At the HSE06+BSE level, SnS2 [P63/mmc] shows a median ħω of optical transitions of 4.860 eV. According to r2SCAN+D4, Al2SeSCl2 [Pm] has a median ħω of optical transitions of 8.090 eV. According to r2SCAN+rVV10, NiN4H6O4 [C2/m] has a median ħω of optical transitions of 6.063 eV. At the r2SCAN meta-GGA level, CsICl6 [R-3, No. 148] shows a median ħω of optical transitions of 4.885 eV. At the GGA-PBEsol level, RbBaP [F-43m, No. 216] shows a median ħω of optical transitions of 3.299 eV, an isotropic Poisson ratio (VRH) of 0.320, a longitudinal sound velocity v_l (polycrystalline) of 3.197 km/s, an aggregate shear-wave velocity V_S of 1.644 km/s and a Θ_D (elastic) of 163.2 K. According to TASK, InGaN2 [P-3m1] has a median ħω of optical transitions of 6.904 eV. According to r2SCAN meta-GGA, Mg2SnZnO4 [P2/m, No. 10] (at 16 GPa) has a median ħω of optical transitions of 5.043 eV. According to r2SCAN+rVV10, ordered Sn0.5Ge0.5O [Pc, No. 7] ((010)-plane biaxial strain: +1%, cell clamped out of plane) has a median ħω of optical transitions of 5.024 eV, an elastic strain energy of 0.362 meV per atom and a mean biaxial stress (tension positive) of 0.692 GPa. At the Hartree-Fock level, Ag4C4N4Te3S [Pm, No. 6] shows a median ħω of optical transitions of 13.03 eV. At the GGA-PBEsol level, cubic perovskite lead metastannate shows a median ħω of optical transitions of 5.852 eV. At the LAK level, Ba2Sc2Sn2O [I4/mmm] (remark: doubtful: so small a gap may close between the k-points) shows a median ħω of optical transitions of 1.171 eV. According to rev-vdW-DF2, LuInS3 [Cmc21, No. 36] (fixed ScInS3 cell) has a median ħω of optical transitions of 5.241 eV. At the GGA-PBEsol level, lakargiite (calcium zirconium oxide) (ε_[010] = -1.6%, uniaxial) shows a median ħω of optical transitions of 7.978 eV, an elastic strain energy of 2.766 meV per atom and a uniaxial stress (tension positive) of -4.120 GPa. At the GGA-PBEsol level, K6OSe2 [P-3m1] (+3% shear strain between [1-100] and [0001]) shows a median ħω of optical transitions of 5.378 eV, an elastic strain energy of 0.997 meV per atom and a shear component of the stress tensor of 0.376 GPa. According to SCAN, BaCaMo2O8 [I-4] has a median ħω of optical transitions of 8.098 eV. At the TASK level, Al3B3N3SbP2 [P31m, No. 157] ((0001)-plane biaxial strain: +0.75%) shows a median ħω of optical transitions of 6.369 eV. According to DFT-LDA, La2PbI2 [R-3m] (+0.5% biaxial strain in the (001) plane) has a median ħω of optical transitions of 1.197 eV. At the GGA-PBEsol level, CsRbLa2O4 [P-6m2, No. 187] (ε_[1-100] = -3%, uniaxial) shows a median ħω of optical transitions of 8.348 eV, an elastic strain energy of 7.318 meV per atom and a uniaxial stress (tension positive) of -3.822 GPa. At the B3LYP level, MgLi2SiS4 [C2, No. 5] shows a median ħω of optical transitions of 8.757 eV. According to HSE06+BSE, Mg2Zn2S2TeSe [Pm] (on the lattice of Mg2Cd2S2TeSe) has a median ħω of optical transitions of 4.885 eV. According to HSE06+BSE, Li7TaO6 [R3, No. 146] has a median ħω of optical transitions of 8.675 eV. At the r2SCAN meta-GGA level, Ag2HfSSe2 [C2/m, No. 12] shows a median ħω of optical transitions of 4.303 eV. According to r2SCAN+D3(BJ), SiNH6F [R3m, No. 160] (at 1 GPa) has a median ħω of optical transitions of 10.84 eV. According to GGA-PBEsol, HfZrSi2C4 [P3m1] (+1.5% biaxial strain in the (0001) plane) has a median ħω of optical transitions of 3.260 eV, an elastic strain energy of 5.636 meV per atom and a mean biaxial stress (tension positive) of 4.540 GPa.